Within PBE, Al10As2Sb5P3 in Pm (remark: doubtful: it includes the strain energy of another functional's geometry) is found to have a ΔHf of -0.34 eV/atom.

Within optB86b-vdW, an Al dopant on a Ta site (Al_{Ta}) in TaSiCSn in Pmm2 (25% Al substitution) is found to have a density of states within about 0.4 eV of the Fermi energy of 0.408 states/eV per atom.

Within PBE, a neutral O vacancy (next to 2 Ge and 1 Si) in GeSiO4 in P21/c (36-atom cell, from the pure elements) (remark: doubtful: it includes the strain energy of another functional's geometry) is found to have a defect formation enthalpy ΔHf of 4.40 eV.

Within PET-MAD-S 1.6+D3(BJ) (machine-learned potential), a neutral In antisite on the Ga site (In_{Ga}) (site 1 of 3) in In2Ga3As5 in R3m (30-site supercell, all Δμ = 0 relative to the elemental phases) is found to have a defect formation enthalpy ΔHf of 0.09 eV.

Within HSE03, the neutral Se vacancy (V_{Se}) in a sheet of Al2SeS (36-site supercell) (remark: doubtful) is found to have an electron affinity χ of 4.19 eV.

A 2D sheet of MnSnCl6 in R3 (1-layer-thick film) was studied in rev-vdW-DF2, where its magnetic moment equals 0.62 μB per atom.

A 2D sheet of HfZr3S2Se4Te2 was studied in r²SCAN+rVV10, where its calculated band gap equals 0.38 eV.

A Ge dopant on a P site (Ge_{P}) (next to 1 Al and 3 In) in In3AlP2As2 in R3m (25% Ge substitution) was studied in PBE (remark: doubtful), where its total spin magnetic moment of the cell equals 0.185 μB and its maximum local spin moment equals 0.050 μB.